Computed values

With HSE, we obtain for LiLuSiO4 (Pnma) a volume of 11.7 Å³/atom.
With r2SCAN+rVV10, we obtain for rock-salt PbSe a density of 8.21 g/cm³, an energy above competing phases of -357 meV/atom and a cohesive energy of 3.57 eV/atom. Experimentally, it has a density of 8.3 g/cm³ and a cohesive energy of 523 kJ/mol (heats of formation).
With r2SCAN+rVV10, we obtain for K3MoS3 (P-62m) a formation energy of -1.09 eV/atom.
With r2SCAN+rVV10, we obtain for Rb2SiBrF5 (I4mm) a net magnetic moment of 0.00 μB/atom.
With r2SCAN, on the structure from r2SCAN+rVV10, of the electrons alone, at long wavelengths, we obtain for KHgAu(CN)3 (C2/m) a refractive index in r2SCAN of 1.838 and a birefringence in r2SCAN of 0.114.
Calculations on Ni3CuAl2 (P-3m1) with GGA-PBE yield a net magnetic moment of 0.00 μB/atom.
Calculations on CuMn2O4 (R-3m) with r²SCAN yield a net magnetic moment of 0.35 μB/atom.
With GGA-PBE, we obtain for CsZn2F5 (I41md) a formation energy of -2.40 eV/atom.
With GGA-PBE, we obtain for MgIrGa2 (P42/mnm) a density of 7.94 g/cm³, an energy above competing phases of -47 meV/atom, a cohesive energy of 3.96 eV/atom and a states at Fermi level of 0.27 per eV per atom.
With r²SCAN, we obtain for YPd2Ge (Pnma) a net magnetic moment of 0.00 μB/atom.
Calculations on Mo3S4Br4 (R3m) with r2SCAN+D4 yield a formation energy of -0.86 eV/atom.
Calculations on Li5GaO4 (P-4m2) with HSE yield a computed least direct gap of 5.85 eV.
Calculations on SrAcNI2 (C2/m) with r2SCAN+rVV10 yield a formation energy of -1.70 eV/atom.
With r²SCAN, we obtain for Li5SiN3 (Imm2) a volume of 8.4 Å³/atom.
Calculations on Au2MnAl (P4/mmm) with r²SCAN yield a formation energy of -0.34 eV/atom.
Calculations on Li2CaGeSe4 (I-4) with HSEsol yield a formation energy of -1.13 eV/atom.
With HSEsol, we obtain for Cs2TlLuI6 (Fm-3m) a formation energy of -1.43 eV/atom.
With HSE, we obtain for RbPdH (Cmcm) a computed band gap of 1.79 eV.
With r²SCAN, we obtain for Cs2Ca2TeO6 (C2/m) a formation energy of -2.15 eV/atom.
With the Bethe-Salpeter equation (on r2SCAN's bands), we obtain for LiBF4 (I41/amd) (gap: G0W0) a binding energy of the lowest singlet exciton by the Bethe-Salpeter equation of 2.133 eV, a height of the first bright exciton above the lowest singlet of 515 meV, a separation of the lowest singlet from the first that isn't dark of 515 meV, a total oscillator strength of the first bright exciton of 3.70 per nm³, a best-polarised oscillator strength of the first bright exciton of 5.5 per nm³ and a height of the lowest singlet exciton above the lowest triplet of 312.8 meV.
Calculations on GeP2 (P-421m) with r²SCAN yield a volume of 21.7 Å³/atom.
Calculations on Y2Fe2B2C (C2/m) with r²SCAN yield a largest atomic moment of 0.63 μB, a magnetisation of 0.00 T, a size of the spin polarisation at Fermi level of 0.0 % and a lead of parallel spins over the best other order of -7 meV per magnetic atom.
With r²SCAN, we obtain for Rb2NiP2 (Cmcm) a density of 3.59 g/cm³, an energy above competing phases of -53 meV/atom and a cohesive energy of 3.15 eV/atom.
With HSE, we obtain for TaO2F (P3121) a computed band gap of 4.74 eV. Experimentally, TaO2F (Pm-3m) has an optical gap of 4.1 eV (powder, diffuse reflectance).